Computed values

WSi2 (space group I4/mmm), vacancy-mediated niobium diffusion, substitutional on the W site, paired with V_W by PBEsol on r2SCAN geometries (remark: not checked against measurements; may not be converged with the cell's size; a structure wasn't relaxed in its final electronic state) -> solute–vacancy binding energy (positive = attractive) 0.00 eV
a bilayer of GaSe-type Ga2SSe (S-Ga-Ga-Se from the bottom) on GaSe in AbbA BccB stacking, sites lettered from the bottom, anions in capitals, strained to a common lattice by HSE06 on r2SCAN+rVV10 geometries (remark: not checked against measurements) -> computed band gap E_g 2.48 eV
pristine GaAs(110), C atom (bonded to 3 H and Pt; C-Pt 2.03 Å) of intact adsorbed Pt(MeCp)Me3, 0.74 nm⁻² coverage by HSE06 ΔSCF on r2SCAN+rVV10 geometries (remark: not checked against measurements; partly dissociated, with a bond stretched by over 18%; less sure, as electrons probably drifted into a level that the hole pulls down) -> core-level C 1s binding-energy shift (relative to C bonded to 3 H and Pt in gaseous Pt(MeCp)Me3) 0.33 eV
cubic In2O3, molybdenum on the indium site, charge +1, spin 1, on the In site with 6 O at a mean 2.19 Å, about C2 symmetry, nucleus: O with 1 Mo at 2.01 Å and 3 In at 2.24 to 2.30 Å, 2.01 Å from the atom with the most spin, mean of 2 alike by DFT-HSE06 -> ¹⁷O Fermi contact term 1.21 MHz, ¹⁷O dipolar hyperfine coupling T (A∥ = a_iso + 2T) -2.78 MHz, N↑ − N↓ in the atom's Voronoi cell 0.042 electrons, PAW-sphere p spin population of the atom 0.003 electrons
pristine Rh(111), ordered monolayer of the amine C6H7N (R-NH2 → RNH2*, R = phenyl), molecules packed at 3.22 per nm², 1 to a cell by rev-vdW-DF2 (remark: not checked against measurements) -> energy of reaction per attached molecule starting from the unfunctionalised substrate and the gas (negative if downhill) -1.31 eV, ΔE_rxn per unit area (vs uncoated surface + gas, negative if exothermic) -4.2 eV/nm², surface work function prior to functionalisation 5.46 eV
amorphous In-Ga-Zn oxide (In:Ga:Zn = 1:4:1), O atom (neighbours Ga at 1.82 Å (which has 4 O), Ga at 1.85 Å (4 O), Zn at 2.02 Å (5 O)), defect-free, quenched sample 6, 1 eV broadening, energy scale calibrated to ZnO's measured peak by r2SCAN with half a core hole (remark: such values missed their lab check; a learned potential made the glass) -> oxygen K-edge XAS onset (0.25 Mb cross-section threshold) 532.59 eV, O K-edge absorption centroid position in the 528–548 eV window 539.47 eV, oxygen K-edge absorption peak energy (1st of 2 peaks) 535.5 eV, energy of the 2nd of 2 peaks in the O K-edge XANES 538.3 eV
clean GaN(10-10) slab, band of the Mo-O stretch of O bonded to Ga and Mo (one mode per cell) at the reacting site after the step MoO2Cl2 → MoO2Cl* + Cl*, 1.0 nm² per periodic cell by rev-vdW-DF2 (remark: the product may have lower forms) -> ν̃_harm 778 cm-1
zinc-blende ZnSe (space group F-43m), As on Se's site, net spin 0 μB at charge +1 and 1 μB at charge 0 by DD-r2SCAN (remark: such values missed their lab check) -> Franck–Condon shift d_FC in charge state 0, from the geometry of charge state +1 2.44 eV
gas-phase dissociative electron attachment e⁻ + Ge(MeCp)2 → Ge(MeCp) + MeCp⁻ by r2SCAN-D4//ωB97X-D3(BJ) (remark: not checked against measurements) -> E_th (thermochemical, 0 K) 1.02 eV
gas-phase ligand exchange Rh(EtCp)(chd) + AlH3 → RhH(chd) + AlH2(EtCp), chd: 1,3-cyclohexadiene by ωB97M-V//ωB97X-D3(BJ) (remark: not checked against measurements) -> 298 K enthalpy of the transition structure for elementary step 1 of 2 on the singlet PES relative to infinitely separated reactants 11.1 kJ/mol
hydrogen interstitial (H_i) in a-In-Si-Zn-O with In:Si:Zn = 3:1:2, Δμ = 0 relative to ½H2, E_F = CBM, sample 3 with 145 atoms by DFT-r2SCAN (remark: a learned potential made the glass; not checked against measurements) -> min. E_f over sites (charge state +1) -1.15 eV, defect formation energy at the lowest-energy site (q = -1, only the hydride counted for q = -1) 0.36 eV
pristine AlN(10-10), Cl atom (in Cl3Si; bonded to Si; Cl-Si 2.02 Å; one of 2 alike) of the adsorbed product of the step Si2Cl6 → SiCl3* + SiCl3* (SiCl3 = trichlorosilyl), 1.08 nm⁻² coverage by HSE06 ΔSCF on r2SCAN+rVV10 geometries (remark: its lab check passed, but had no case like this; the product may have lower forms) -> E_B(Cl 2p3/2) (adsorbate-free surface E_vac = 0, calibrated to one experimental line) 205.10 eV
MoO2Br2 on Si-terminated tetragonal MoSi2(112) with 7.3 preadsorbed H atoms per nm², slab cell with a surface area of 1.24 nm² by r2SCAN+rVV10//rev-vdW-DF2 (remark: the same calculation in rev-vdW-DF2 missed its lab check on clean surfaces; the surface itself rearranges; the layer rearranges into a higher form than its reference, and a lower one may exist) -> energy of adsorption (negative = exothermic) -3.40 eV
bare TiN(100) surface, one impact of a neutral 25 eV F atom, normal incidence, on a line 1.08 Å from N at the top and 1.12 Å from Ti 0.2 Å below the top, slab at 0 K, depth measured down from the highest host atom, negative above it by r2SCAN molecular dynamics (remark: one trajectory, not a mean) -> change in potential energy ΔU at t = 29.6 fs 9.55 eV, change in potential energy ΔU at t = 47.2 fs 15.08 eV, change in potential energy ΔU at t = 118.1 fs 10.12 eV, change in potential energy ΔU at t = 197.5 fs 9.86 eV, change in potential energy ΔU at t = 291.1 fs 5.02 eV, change in potential energy ΔU at t = 399.5 fs 5.38 eV
o-HfO2 (space group Pca21), scandium on the hafnium site adjacent to titanium on the hafnium site, charge 0, spin 1/2, about C1 symmetry, nucleus: Ti with 7 O at 1.98 to 2.28 Å, part of the defect, 2.03 Å from the atom with the most spin by DFT-HSE06 (remark: transition-metal guests' couplings missed their lab check; a lower, rearranged state exists; much of the isotropic part may be the PAW potential's error; the electron may be partly the host's own; the orbital term is left out, and may be large) -> smallest-magnitude principal value of the ⁴⁷Ti hyperfine tensor 3.79 MHz, principal titanium-47 hyperfine parameter of intermediate magnitude 4.25 MHz, largest-magnitude principal value of the ⁴⁷Ti hyperfine tensor 4.55 MHz, core-polarization contribution to the ⁴⁷Ti isotropic hyperfine coupling -1.78 MHz
amorphous ternary oxide containing indium and zinc in a mole ratio of 1 to 5, O atom (of a hydroxyl; neighbours Zn at 1.97 Å (which has 4 O), Zn at 2.01 Å (4 O), Zn at 2.02 Å (4 O); H at 1.032 Å; 1.03 Å from the defect) at interstitial H (charge +1; as a hydroxyl; nearest metals Zn at 2.3 Å, Zn at 2.3 Å, Zn at 2.6 Å, Zn at 2.6 Å and Zn at 2.7 Å), broadening of 1 eV, energy axis shifted so the ZnO peak matches experiment by r2SCAN with a full core hole (remark: such values missed their lab check; a learned potential made the glass) -> oxygen K-edge XAS onset (0.25 Mb cross-section threshold) 533.71 eV, O K-edge absorption centroid position in the 528–548 eV window 539.85 eV, oxygen K-edge absorption peak energy (1st of 3 peaks) 536.4 eV, energy of the 2nd of 3 peaks in the O K-edge XANES 538.7 eV, E_peak (O K-edge absorption, peak 3 of 3) 541.0 eV
homogeneous gas-phase silylation step MoO2I2 + SiH2Cl2 → MoO2(SiHCl2)I + HI by PBE0-D3(BJ)//ωB97X-D3(BJ) (remark: not checked against measurements) -> activation enthalpy at 298 K relative to the separated reactants on the singlet surface 141.9 kJ/mol
Hf/N-terminated HfN(100) with adsorbed Hf(N(CH3)2)3(NH) by rev-vdW-DF2 -> adsorbate net charge from Bader charge analysis -1.02 e, ΔΦ (after minus before adsorption) at one adsorbate per 1.54 nm² 0.03 eV, largest harmonic frequency of the adsorbed species 3421 cm-1
interfacial Pd at coincident Mo(001)/TiN(001), Mo-site substitutional solute 3.1 Å off the interface plane, 1 solute per 0.79 nm², 8:9 surface-cell ratio, 45° in-plane rotation, TiN under -0.7% and -0.7% strain by DFT-r2SCAN (remark: not checked against measurements; an idealized interface, with no sites tried inside the TiN) -> segregation energy from substitutional solution in bulk molybdenum (negative when the solute is bound) -1.16 eV
VAl3 (space group I4/mmm), D022 structure, in shear on (001) along [110], other stresses relaxed by RPBE -> shear component of the Cauchy stress at an imposed shear strain of 1.4% 1.35 GPa, shear component of the Cauchy stress at an imposed shear strain of 3.5% 3.37 GPa, shear component of the Cauchy stress at an imposed shear strain of 7% 6.59 GPa, shear component of the Cauchy stress at an imposed shear strain of 10.5% 9.54 GPa, shear component of the Cauchy stress at an imposed shear strain of 14% 12.1 GPa, shear component of the Cauchy stress at an imposed shear strain of 17.5% 14.2 GPa
Pnma NiSi(010) ∥ TaN(0001) (WC-type, Ta-terminated) coincidence interface with P on an Ni site, interfacial solute density of one atom per 1.42 nm², 5:19 surface cells in coincidence at 7.4°, TaN side strained by 3.5% and -3% by DFT-PBEsol (remark: not checked against measurements; an idealized interface, with no sites tried inside the TaN) -> E_seg,min (from a substitutional site in bulk NiSi, negative if bound) -2.61 eV
cubic Y2O3 (space group Ia-3), Hf on Y's site next to interstitial H, charge -1, spin 1/2, on the Y site with 6 O at a mean 2.28 Å, about C1 symmetry, nucleus: Y with 6 O at 2.25 to 2.38 Å, 3.8 Å from the atom with the most spin by DD-PBE0 on HSE06 geometries (remark: hardly checked against measurements for such a metal; the orbital term is left out, and may be large; the isotropic part lacks core polarization) -> isotropic HFCC of ⁸⁹Y -32.2 MHz, anisotropic ⁸⁹Y hyperfine parameter b (A∥ = a + 2b) -3.43 MHz
Y-doped Pbcn HfO2 (6.25 cat.% Y) with compensating O vacancies on 1.56% of O sites, in-plane lattice fixed to the polar phase's (111) plane at +3% biaxial strain, most stable orientation of this phase, one Hf30Y2O63 special quasirandom structure by DFT-r2SCAN (remark: not checked against measurements) -> total energy relative to the ferroelectric orthorhombic (Pca2_1) film 15.7 meV per formula unit
zinc at the Σ9 (114)[1-10] symmetric tilt grain boundary in fcc copper, one solute per 1.08 nm² of boundary area by RPBE (remark: only its sign in r2SCAN was checked against measurements) -> Rice-Wang change in work of separation per solute atom, solute left in its as-cleaved position (negative if embrittling) -0.11 eV
Li and Ta co-doped wurtzite GaN (16.7% and 16.7% of cation sites, respectively), no applied stress, one SQS realization with cell contents Ga32Li8Ta8N48 by DFT (LDA) (remark: not checked against measurements; the gap is narrow, which makes responses unsure) -> ε_11^S (static, ⊥ c) 13.09, ε_zz (static, z ∥ c) at constant strain 17.93
SiH3 on δ-Ni2Si(100) in the b < a < c setting, Ni-terminated, precovered with CH2CHCH2 (2.9 nm⁻²), slab cell with a surface area of 1.05 nm² by rev-vdW-DF2 (remark: the layer rearranges into a higher form than its reference, and a lower one may exist) -> shortest interfacial Si–Ni bond, adsorbate Si to surface Ni 2.24 Å, shortest interfacial H–Ni bond, adsorbate H to surface Ni 1.63 Å, longest Si-H bond length in the adsorbate 1.67 Å
diffusion of the interstitial N in bulk Al3Sc by RPBE (remark: the same calculation in r2SCAN missed its lab check) -> E_m 0.90 eV
GaF3(01-12) at its fivefold site, reaction Ga(CF3COO)2* + F* → Ga vacancy + GaF(CF3COO)2(g) at a top Ga atom (originally bonded to 5 F), 2.01 nm² cell by ωB97M-V//r2SCAN+rVV10 (remark: not checked against measurements; a state may be metastable) -> etch product desorption energy 5.44 eV
hydroxylated (001) face of anatase-phase TiO2 bearing 4.7 terminal OH groups per square nanometer, Ti atom (in C7H11NTi; bonded to N and 5 C, and to 2 O of the surface) of the adsorbed product of the step O-H* + O-Ti(C5H5)(NMe2)2* → (O)2Ti(C5H5)(NMe2)* + HNMe2 (earlier: TiCp(NMe2)3 binds at O-H and loses NMe2 as HNMe2), 0.78 nm⁻² coverage by r2SCAN on r2SCAN+rVV10 geometries (remark: the real surface's full reconstruction is left out; the product may have lower forms) -> ground-state Bader charge of Ti 2.07 e, Ti Bader charge (core-hole state, incl. hole charge) 1.82 e, core-hole-induced increase in the adsorbate's Bader electron count (overestimates CT) 0.46
short-circuited metal-insulator-metal stack (metal: Pt(111), insulator: wurtzite AlN(0001)), 8 cation planes thick, fcc Pt strained to fit the film, abrupt single-domain model, with 2/3 N added for each outermost cation at its top interface, polarized toward the top interface, planes counted from the interface that the polarization points away from by r2SCAN+rVV10 (remark: not checked against measurements; an electrode reconstructed) -> out-of-plane polar cation–anion displacement in cation layer 1 0.51 Å, out-of-plane polar cation–anion displacement in cation layer 2 0.58 Å, out-of-plane polar cation–anion displacement in cation layer 3 0.58 Å, out-of-plane polar cation–anion displacement in cation layer 4 0.58 Å, out-of-plane polar cation–anion displacement in cation layer 5 0.58 Å, out-of-plane polar cation–anion displacement in cation layer 6 0.59 Å
near-interfacial nitrogen vacancy in the HfO2/GaN(0001) system, 1.5 Å deep in GaN from interface 1, the Ga-polar (0001) face of GaN in contact with HfO2, 4-fold Ga coordinated by DFT-HSE06 (remark: one site in one model; one charge is only metastable; the defect moves or rebonds away from this site; includes a wider rearrangement of the stack; this method missed its lab check; includes rebonding) -> E_T,vert(0→+1) − E_V(GaN) 1.77 eV, E_rel (q: 0 → +1, after the vertical transition) 2.94 eV, mass-weighted displacement ΔQ between charge states +1 and 0 23.3 amu^½ Å
ZnInGaO4 (space group R3m), strontium on the indium site, ordered structure, -1 charge state by DFT-r2SCAN -> on-site spring constant k_min of strontium in the most compliant direction 6.0 eV/Å², Sr self-force constant in the principal direction of intermediate stiffness 14.4 eV/Å², largest eigenvalue of the on-site force-constant matrix of Sr 14.4 eV/Å²